With r2SCAN+rVV10, we obtain for acetic acid adsorbed on methyl-functionalized amorphous SiO2 (model of SiOCH) with 2.8 Si-CH3/nm² and 1.4 OH/nm² (A = 1.45 nm² per cell) (remark: a lower, reacted state exists; one patch of a glass that a learned potential made; the slab may have a lower form) a closest approach of the molecule's O to any surface H atom of 1.76 angstrom, a closest approach of the molecule's H to any surface O atom of 1.98 angstrom and a net QTAIM (Bader) charge of the adsorbed species of 0.01 e.